Simulation summary

Calculations on Ba3Hf2TiP6 in C2/m with PET-MAD-S 1.6 (machine-learned potential) yield a bulk modulus B of 75 GPa.
Calculations on CoNi$_{3}$S$_{4}$ in P$\bar{4}$3m with DFT (PBEsol) yield a bulk modulus B of 61 GPa.
Calculations on CuAlSeTe in Cc with DFT (PBEsol) yield a bulk modulus B of 65 GPa.
With DFT (PBEsol), we obtain for MnAg$_{8}$ in I4/mmm (remark: not the ground state) a bulk modulus B of 118 GPa.